First-principles data

| formula | symmetry | system | method | pair separation r(H–P) for the most stable structure identified [Å] |
|---|---|---|---|---|
| Mo | Im-3m, #229 | interstitial hydrogen atom paired with a substitutional phosphorus atom on the molybdenum site, 108-atom host supercell | DFT (r2SCAN) | 2.91 |